Simulation summary

According to DFT-r2SCAN, the (101) surface plane of tetragonal ZrCr2Al4 (space group I4/mmm, No. 139) (d_slab = 7.9 Å) has a mean nearest-neighbour (NN) spacing of 2.464 Å, a vertical distance between the film's topmost and bottommost nuclei of 6.534 Å and a minimum distance between any two atoms of 2.107 Å.